Within ωB97X-D3(BJ), the gas-phase oxidative addition Ru(acac)2(CO) + N2H4 → Ru(acac)2(NH2)2(CO) (acac: acetylacetonate) (remark: a species has a lower, rearranged form) is found to have a Ru Hirshfeld charge (product) of 0.64 e.